DFT results

[transition-state theory on HSE06-D3(BJ)//r²SCAN+rVV10] amorphous SiO2 surface bearing 4.1 OH groups per nm², reaction O-H* + Ru(EtCp)2 → O-Ru(EtCp)* + EtCpH (Ru(EtCp)2 = bis(ethylcyclopentadienyl)ruthenium) at a full inhibitor layer of acetic acid (bound by AcOH + OH* → C2H3O2* + H2O; 3.4 per nm²), less one molecule per cell,, at a gas pressure of 10 Pa, in a 1.45 nm² simulation cell (remark: not checked against measurements; one patch of a glass that a learned potential made; the slab has a lower form; with estimated vibrations): Arrhenius activation energy of the reaction from the adsorbed state at 250 °C = 2.24 eV, log10 of the first-order rate constant for reaction of the adsorbed species, in s⁻¹, at 250 °C = -10.6, common logarithm of the rate coefficient for the reverse process (per second) at 250 °C = 6.1, Arrhenius activation energy for desorption of the gaseous product at 250 °C = 1.04 eV, log10 k_des (k_des in s⁻¹) for the gaseous product at 250 °C = 7.7, decadic logarithm of the reaction probability per incident molecule at 250 °C = -21.8
[ωB97M-V//ωB97X-D3(BJ)] reaction AlH(PH3)⁺(g) → AlH⁺(g) + PH3(g) (remark: not checked against measurements): dissociation energy at 0 K = 1.36 eV
[HSE] Cu3Au-type Zr3In, r2SCAN-relaxed structure: average carrier speed at the Fermi level = 4.76 ×10⁵ m/s
[RPBE//r²SCAN+rVV10] otherwise H-passivated Si(001)-2×1 surface with rebonded SB steps, reaction GeH4(g) → GeH3* + H* (dissociative adsorption) at two neighbouring rebonded atoms at a step's foot (bare Si and bare Si), 4.73 nm² surface cell (remark: r2SCAN+rVV10 missed its lab check on barriers; other bonds change too; the product isn't quite the equation's): activation energy for the back reaction = 1.07 eV
[PBEsol + Landauer transport] (41-52) twin boundary in WC-type WC (remark: the same calculation in r2SCAN missed its lab check on pure metals' clean boundaries): Sharvin-corrected specific resistance = 7.14 fΩ m², R̄ = 68.6 %, Landauer conductance per unit area = 0.09607 ×10¹⁵ S/m²
[HSE06 on r²SCAN geometries] amorphous oxide with a metal composition of In:Ga:Zn = 2:1:1, O atom (bonded to 2 In, 1 Ga and 1 Zn; 2.81 Å from the defect) at interstitial H (charge +1; as a hydroxyl; nearest metals In at 2.6 Å, Ga at 2.6 Å, In at 2.6 Å, Ga at 2.6 Å and In at 2.9 Å) (remark: such values missed their lab check; a learned potential made the glass; includes a lasting rearrangement of the glass): NQCC C_Q for ¹⁷O = -1.79 MHz
[r²SCAN+rVV10] H-covered 4H-SiC(11-20), reaction SiHCl(g) + H* → SiH2Cl* (insertion in a surface bond) at a surface Si atom, 1.07 nm² cell: net Bader charge of the reacting H atom at the saddle point = -0.75 e
[r²SCAN-D4//ωB97X-D3(BJ)] gas-phase dissociative electron attachment e⁻ + Ge(SiMe3)Cl3 → GeCl3 + SiMe3⁻ (remark: not checked against measurements): thermodynamic energy threshold E_thr at 0 K = 2.50 eV
[r²SCAN+rVV10] amorphous Al2O3 bearing 7.2 fluorine atoms per square nanometer, C atom (bonded to 2 C and N) of intact adsorbed aniline, adsorption density 0.90 nm⁻² (remark: one small patch, and a learned potential made the glass; the surface is metastable, as it has a lower form; a bond of the surface opens): bonded C–C distance = 1.39 Å, d_C-N = 1.45 Å, z − z(top heavy atom of the adsorbate-free surface) = 0.5 Å
[harmonic transition-state theory on RPBE//rev-vdW-DF2] elementary step CH3CO* + * → CH3* + CO* on Mo(110): log10(kf/s⁻¹) at 200 °C = -0.7, log10(kf/s⁻¹) at 300 °C = 1.8, log10(kf/s⁻¹) at 400 °C = 3.5, lg(k_rev/s⁻¹) at 300 °C, site-normalised, unit coverages = 0.1
[HISS] N on O's site in amorphous In-Zn oxide (In:Zn = 1:1), at an O site originally bonded to Zn at 1.96 Å, In at 2.09 Å, In at 2.14 Å, Zn at 2.22 Å (remark: a learned potential made the glass; not checked against measurements, and a related check on crystals missed; one site in one model): reaction energy ΔE for V_O (charge 0) + ½N2 → filled site (charge -1) with EF at the conduction band minimum (negative if favourable) = 0.40 eV, reaction energy ΔE for V_O (charge +2) + ½N2 → filled site (charge -1) with EF at the conduction band minimum (negative if favourable) = 0.47 eV
[HSE06 ΔSCF on r²SCAN+rVV10 geometries] hydroxylated monoclinic HfO2(-111), with 2.3 terminal OH and 2.3 bridging OH per nm², surface O atom (bonded to Hf, and to Si of the adsorbate; accepting an H bond from O; level with the adsorbate-free surface's top heavy atom) beside the adsorbed product of the step O-H* + SiPh(OMe)3 → O-SiPh(OMe)2* + MeOH, coverage 0.76 per nm² (remark: its lab check passed, but had no case like this; the product may have lower forms): binding energy Eb of the oxygen 1s level with respect to the vacuum level of the surface without adsorbates (calibrated to one measured line) = 535.16 eV, ΔBE(O 1s) vs. the substrate peak = -0.04 eV
[B2GP-PLYP-D3(BJ)//ωB97X-D3(BJ)] gaseous La(iPrCp)2, name: bis(isopropylcyclopentadienyl)lanthanum (remark: not checked against measurements; a ground state's spin is unsure): adiabatic electron affinity = 0.41 eV, vertical detachment energy of the anion = 0.40 eV
[transition-state theory with Eckart tunneling on r²SCAN-D4//ωB97X-D3(BJ)] metathesis reaction TiCl4 + Si2H6 → TiHCl3 + SiH3SiH2Cl in the gas phase (remark: not checked against measurements): base-10 logarithm of the limiting high-pressure rate constant k∞ in cm³ molecule⁻¹ s⁻¹ at 100 °C = -30.0, base-10 logarithm of the limiting high-pressure rate constant k∞ in cm³ molecule⁻¹ s⁻¹ at 200 °C = -26.5, base-10 logarithm of the limiting high-pressure rate constant k∞ in cm³ molecule⁻¹ s⁻¹ at 300 °C = -24.2, base-10 logarithm of the limiting high-pressure rate constant k∞ in cm³ molecule⁻¹ s⁻¹ at 400 °C = -22.5
[RPBE + Boltzmann transport] fluorite-type PtIn2 (remark: the same calculation in r2SCAN missed its lab check): electron mean free path λ at 295 K, from the ρλ product and the phonon-limited resistivity = 14.2 nm, electronic mean free path at 295 K, weighted by contribution to the current = 15.0 nm
[LDA on r²SCAN+rVV10 geometries] a shorted capacitor of polar (Pca21) ZrO2 (001) between Ti(0001) electrodes, 8 cation planes thick, hcp Ti strained to fit the film, abrupt single-domain model, polarization counted from cubic fluorite (remark: the same calculation in r2SCAN+rVV10 missed its lab check; includes any change in the interface's bonding): ΔφBn on switching P from pointing toward the electrode to pointing away from it = 0.05 eV